DFT results

Compound & Space group & Case & Theory & Remark & Result \\
\hline
monoclinic Ba2YAg5S6 & C2/m & holes & r²SCAN + SOC & - & peak τ-scaled power factor σS²/τ at 300 K 3.8 ×10¹⁰ W/(m K² s); peak τ-scaled power factor σS²/τ at 600 K 8.4 ×10¹⁰ W/(m K² s); peak τ-scaled power factor σS²/τ at 900 K 14 ×10¹⁰ W/(m K² s) \\
monoclinic NaBC6H3F5 & P21 & conduction electrons & HSE06 + SOC & - & peak τ-scaled power factor σS²/τ at 300 K 3.3 ×10¹⁰ W/(m K² s); peak τ-scaled power factor σS²/τ at 600 K 7.9 ×10¹⁰ W/(m K² s); peak τ-scaled power factor σS²/τ at 900 K 12 ×10¹⁰ W/(m K² s) \\
trigonal ordered Ba1.5Ca0.5SnO3 & P-3m1 & conduction electrons & r²SCAN + SOC & - & peak relaxation-time-normalized power factor at 300 K with S at least 100 μV K⁻¹ in absolute value 10 ×10¹⁰ W/(m K² s) \\
orthorhombic YTeO3(NO3) & Cmce & conduction electrons & HSE06 + SOC & The electrons are so heavy that they may hop rather than move in bands, which the calculation assumes & peak τ-scaled power factor σS²/τ at 300 K 5.6 ×10¹⁰ W/(m K² s); peak τ-scaled power factor σS²/τ at 600 K 5.8 ×10¹⁰ W/(m K² s); peak τ-scaled power factor σS²/τ at 900 K 5.6 ×10¹⁰ W/(m K² s) \\